DFT results

We ran PBEsol on orthorhombic CsNa₂Bi (#59) (under uniaxial strain of -1% in the [010] direction) and found that its V/N is 39.9 Å³ per atom.
We ran r2SCAN on orthorhombic Cd₂BeSeTe₂ (#44) and found that its lowest zone-center optical phonon frequency (negative if imaginary) is 33.62 1/cm, its lattice thermal conductivity (κxx + κyy + κzz)/3 at room temperature is 3.195 W/m·K and its isotopically pure lattice thermal conductivity κ_pure at room temperature, averaged over x, y and z is 3.243 W/m·K.
We ran B1WC on tetragonal MgAs₂ (#98) and found that its calculated electronic band gap is 1.56 eV.
When tetragonal KCl₂F (#123) (constrained to the RbCl₂F lattice) is calculated with DD-r2SCANH, the calculated electronic band gap is 5.89 eV.
When tetragonal CaTaIr₂Al (#119) is calculated with PBEsol, the lowest zone-center optical phonon frequency (negative if imaginary) is 119.2 1/cm, the phonon-limited in-plane resistivity ρab at room temperature is 44.70 μΩ-cm, the phonon resistivity ρph parallel to c at room temperature is 37.56 μΩ-cm, the dimensionless electron–phonon coupling λel-ph is 0.456 and the mean free path of electrons at room temperature is 3.840 nm.
When NbF4 (I4/mmm) is calculated with vdW-DF2, the V/N is 14.1 Å³ per atom.
When orthorhombic In₄GaBP₆ (#21) is calculated with HSE06, the calculated electronic band gap is 1.36 eV.
We ran r2SCAN+rVV10 on triclinic Mn₃V₂O₈ (#2) (remark: doubtful) and found that its hole effective mass (harmonic mean over directions) is 0.978 m_0.
We ran PET-OMat-S (machine-learned potential) on tetragonal CuNbGe (#139) (remark: without LO-TO splitting) and found that its maximum zone-center phonon frequency (no LO-TO splitting) is 262 1/cm.
When tetragonal ordered HgS₀.₄Se₀.₄Te₀.₂ (#119) is calculated with HSE06, the heat of formation is -0.27 eV atom⁻¹.
When tetragonal ordered CuGa₀.₅Al₀.₅Se₂ (#82) (constrained to the Cu₂GaAlS₄ lattice) is calculated with HSE06, the calculated electronic band gap is 2.55 eV. Experiment gives unstrained CuGa0.5Al0.5Se2 (alloy) a band gap of 2.21 eV (single crystal, 10 K, from A exciton series, wavelength-modulated reflectivity).
We ran evGW0@r2SCAN on NaIO3 (Pmn21) and found that its calculated lowest direct bandgap is 3.820 eV and its median energy of optical transitions is 7.941 eV.